Simulation summary

With r2SCAN+D3(BJ), we obtain for a freestanding sheet of monoclinic ordered InSe0.75S0.25 (C2/m) (2 layers) an electron affinity of 4.4 eV.

Calculations on the (110) surface of zinc-blende HgSe (F-43m) (8.7 Å film) with hybrid DFT (HSE06) yield an electron affinity of 4.5 eV.

Calculations on a neutral Al vacancy in B20 PtAl (P213) (32-atom cell) with DFT (r2SCAN) (remark: doubtful) yield a density of states within about 0.4 eV of the Fermi level of 0.320 states/eV per atom.

With PET-OMAD-S (machine-learned potential), we obtain for a (110)-oriented cubic In2Au surface (Fm-3m) (11.5 Å film) a surface energy of 0.7 J/m².

With HSE06@PBE, we obtain for a freestanding sheet of trigonal ordered Hf0.75Zr0.25Se2 (P-3m1) (1 layer) an electron affinity of 4.7 eV.

Calculations on 3C-SiC (F-43m) with DFT (PBEsol) yield a density of 3.203 g/cm³, a mean distance to the nearest neighbour of 1.890 Å, a mean distance from Si to its 4 nearest neighbours of 1.890 Å and a mean distance from C to its 4 nearest neighbours of 1.890 Å. Experimentally, SiC (F-43m) has a density of 3.16 g/cm³ (β).

Calculations on a sheet of SnGeS2TeSe with hybrid DFT (HSE06) yield a calculated band gap of 0.0 eV.

With DFT (PBEsol), we obtain for the (0001) surface of Zr3CN (R-3) (21.1 Å film) a work function of 4.7 eV.